First-principles data

PBEsol predicts that the (10-10) surface of Zr3C2N (P-31m) (4.9 Å film) has a WF of 3.25 eV.
PBEsol gives As_Te in a sheet of CuTe (copper monotelluride) (1/16 substitution) (remark: doubtful) a WF of 4.46 eV.
PBEsol predicts that the (110) face of zirconium titanium nitride ZrTiN₂ (P4/mmm) (11.0 Å thick film) has a WF of 2.50 eV.
r²SCAN gives L21 Co₂SnTi(110) (8.5 Å thick film) (remark: doubtful) a WF of 4.41 eV.